Calculated properties

At the HISS level, interstitial H near the interface of HfO2/SiO2 on Si(001) (2.8 Å into the amorphous SiO2 from interface 3, the second interface of SiO2 with HfO2, bonded to 1 O at charge +1, bonded to 1 Hf at charge -1) (remark: one site in one model; the same calculation in HSE06 missed its lab check) shows a defect level (+1/-1) above EV of silicon of 0.88 eV.

At the hybrid DFT (HSE06) level, an O vacancy with added 2 H near the interface of SiO2 on Si(001) (model 2) (z = 1.4 Å into amorphous SiO₂, with z = 0 at interface 1) (remark: one site in one model; a metastable level; the passivant doesn't stay bonded at the defect; this method missed its lab check) shows a defect level (+2/+1) above EV of silicon of 0.61 eV.

At the HISS level, tungsten on the silicon site near the Si₄O₅N₂/silicon(001) interface (interface 2, depth 1.4 Å into a-Si₄O₅N₂, CN(N) = 1, CN(O) = 3) (remark: one site in one model; includes a wider rearrangement of the stack; its rebonding leaves an atom further out short of a bond; the same calculation in HSE06 missed its lab check) shows a defect level (0/-1) above EV of silicon of 0.94 eV.

According to TASK, a silicon vacancy (V_Si) in the vicinity of the Si(001)-Si₂N₂O interface (5.0 Å into the Si from interface 2, Si coordination 4) (remark: one site in one model; one charge is only metastable; a nearby site is lower; a lower state of another sort isn't counted; the carrier is trapped on other atoms nearby; the same calculation in HSE06 missed its lab check) has a defect level (-1/-2) above EV of silicon of 1.25 eV.

At the hybrid DFT (HSE06) level, an O vacancy near the interface of Hf₀.₅Zr₀.₅O₂/SiO₂ on Si(001) (0.1 Å into the amorphous Hf0.5Zr0.5O2 from interface 2, the first interface of SiO2 with Hf0.5Zr0.5O2, at a site bonded to 1 Si + 2 Zr) (remark: one site in one model; one charge is only metastable; the glass itself may hold the carrier; not converged with the cell's size; this method missed its lab check) shows a defect level (0/-1) above EV of silicon of 1.29 eV, an EC − Et (0/-1, Si) of -0.16 eV, a (0/-1) charge transition level above the a-SiO₂ VBM of 4.76 eV, an Ec − E(0/-1), amorphous SiO₂ of 2.71 eV, a (0/-1) charge transition level above the a-Hf₀.₅Zr₀.₅O₂ VBM of 4.39 eV and an Ec − E(0/-1), amorphous Hf₀.₅Zr₀.₅O₂ of 0.92 eV.

According to hybrid DFT (HSE06), V_N + H near the Si₃N₄/Si(001) interface (z = 2.1 Å into amorphous Si₃N₄, with z = 0 at interface 1) (remark: one site in one model; one charge is only metastable; the glass itself may hold the carrier; the passivant doesn't stay bonded at the defect; includes a wider rearrangement of the stack; the defect moves or rebonds away from this site; this method missed its lab check) has a defect level (+2/0) above EV of silicon of -0.59 eV.

According to hybrid DFT (HSE06), phosphorus on the silicon site near the HfO₂/silicon(001) interface (0.4 Å into the silicon from its upper (001) interface with HfO₂ (interface 1)) (remark: one site in one model; one charge is only metastable; includes a wider rearrangement of the stack; this method missed its lab check) has a defect level (+1/0) above EV of silicon of 1.80 eV.